Calculated properties

Au3AgIn [P3m1, No. 156] | GGA-PBEsol | density of states N(E) averaged over approximately EF ± 0.2 eV: 0.329 states/eV per atom
CoAgAl2 (110) [P4mm, No. 99], 9.0 Å thick | GGA-PBEsol | density of states N(E) averaged over approximately EF ± 0.2 eV: 0.650 states/eV per atom | highest spin moment of any atom: 0.498 μ_B
iridium, film, in (001) orientation,, ≈10 Å thick, Ir → Pt substitution at the outermost Ir sites | GGA-PBE | density of states N(E) averaged over approximately EF ± 0.2 eV: 1.166 states/eV per atom
rock-salt TaC [Fm-3m], (110) surface, 7.8 Å film | r2SCAN+D3(BJ) (remark: doubtful: the k-mesh, or the interpolation on it, may be too coarse) | density of states N(E) averaged over approximately EF ± 0.2 eV: 0.388 states/eV per atom
CoAg (11-20) [P-6m2, No. 187], 5.3 Å thick | WC | density of states N(E) averaged over approximately EF ± 0.2 eV: 1.063 states/eV per atom | DOS spin polarization near EF: -64.97 % | highest spin moment of any atom: 1.822 μ_B
L12 ScIr3 (111) [Pm-3m, No. 221], 4.5 Å thick | GGA-PBEsol | density of states N(E) averaged over approximately EF ± 0.2 eV: 1.063 states/eV per atom
AuInSn2 (110) [P4/mmm, No. 123], 7.3 Å thick | GGA-PBEsol (remark: doubtful) | density of states N(E) averaged over approximately EF ± 0.2 eV: 0.515 states/eV per atom
HfTiS2Se2 [Pm] | LDA (VWN) (remark: doubtful) | density of states N(E) averaged over approximately EF ± 0.2 eV: 0.157 states/eV per atom
ordered GaSb0.5As0.5 [P4mm, No. 99], ultrathin sheet, 1-layer | PBE+D3(BJ) (remark: doubtful) | density of states N(E) averaged over approximately EF ± 0.2 eV: 0.219 states/eV per atom
Co [Fd-3m], (111) surface, 13.2 Å film | GGA-PBEsol | density of states N(E) averaged over approximately EF ± 0.2 eV: 1.156 states/eV per atom | DOS spin polarization near EF: -66.69 % | highest spin moment of any atom: 1.842 μ_B
CsCl-type ruthenium monosilicide (110), 12.3 Å thick | optB88-vdW | density of states N(E) averaged over approximately EF ± 0.2 eV: 0.302 states/eV per atom
IrV, film, in (110) orientation,, ~8 Å thick | DFT-LDA | density of states N(E) averaged over approximately EF ± 0.2 eV: 1.324 states/eV per atom
ZrMoN2 (11-20) [P-6m2, No. 187], 7.3 Å thick | GGA-PBE | density of states N(E) averaged over approximately EF ± 0.2 eV: 0.612 states/eV per atom
ordered Ga0.4Al0.6 [C2/m, No. 12] | GGA-PBEsol | density of states N(E) averaged over approximately EF ± 0.2 eV: 0.402 states/eV per atom
B27 titanium monosilicide (010), 5.5 Å thick | GGA-PBE | density of states N(E) averaged over approximately EF ± 0.2 eV: 0.609 states/eV per atom
MnRh, film, in (110) orientation,, ≈8 Å thick, Mn → Ti substitution at the outermost Mn sites | GGA-PBEsol | density of states N(E) averaged over approximately EF ± 0.2 eV: 0.738 states/eV per atom | DOS spin polarization near EF: 24.55 % | highest spin moment of any atom: 3.469 μ_B
NiAs-type iron telluride (10-10), 3.6 Å thick | DFT-LDA | density of states N(E) averaged over approximately EF ± 0.2 eV: 1.833 states/eV per atom | DOS spin polarization near EF: -58.42 % | highest spin moment of any atom: 2.449 μ_B
Co3Ge2 [P-6m2, No. 187] | GGA-PBEsol | density of states N(E) averaged over approximately EF ± 0.2 eV: 0.947 states/eV per atom | DOS spin polarization near EF: -31.90 % | highest spin moment of any atom: 0.806 μ_B
GeSSe [P2/m, No. 10], ultrathin sheet, 2L | GGA-PBEsol (remark: doubtful) | density of states N(E) averaged over approximately EF ± 0.2 eV: 0.148 states/eV per atom
TiNiCu (110) [I4mm, No. 107], 6.5 Å thick | GGA-PBE | density of states N(E) averaged over approximately EF ± 0.2 eV: 0.701 states/eV per atom
TaNiAl2 [I-4m2], (100) surface, 7.6 Å film | DFT-LDA | density of states N(E) averaged over approximately EF ± 0.2 eV: 0.839 states/eV per atom
Ni2Cu3 [R-3m] | r²SCAN | density of states N(E) averaged over approximately EF ± 0.2 eV: 0.639 states/eV per atom
tantalum disilicide, film, in (0001) orientation,, ~9 Å thick | PW91 | density of states N(E) averaged over approximately EF ± 0.2 eV: 0.795 states/eV per atom
TaMo4 (010) [Fmmm, No. 69], 6.7 Å thick | DFT-LDA | density of states N(E) averaged over approximately EF ± 0.2 eV: 1.022 states/eV per atom